First-principles data

Crystal & Case & Method & Remark & Result \\
\hline
GaN(10-10), with one OH on each top Ga and one H on each top N, after adsorbing 2.0 HF per nm² & reaction HF(g) → HF(surface, split or whole), 0.99 nm² cell & HSE06//r2SCAN+rVV10 & not checked against measurements; a rebuilt layer, which a real surface needn't reach & avg. reaction energy, zero to current coverage -0.82 eV; average reaction energy from 1.0 per nm² to this coverage -0.67 eV \\
Ge(111), each top Ge atom capped by one Cl, after adsorption of 6.4 Cl nm⁻² & reaction HCl(g) → Cl(surface) + 1/2 H2(g), 1.25 nm² supercell & rev-vdW-DF2//r2SCAN+rVV10 & r2SCAN+rVV10 missed its lab check on metals; a rebuilt layer, which a real surface needn't reach & avg. reaction energy, zero to current coverage -0.18 eV \\
initially bare ZrN(100), after adsorbing 2.4 Cl per nm² & reaction 1/2 Cl2(g) → Cl(surface), 0.84 nm² cell & r2SCAN+rVV10 & not checked against measurements & avg. reaction energy, zero to current coverage -3.44 eV; average reaction energy from 1.2 per nm² to this coverage -3.34 eV \\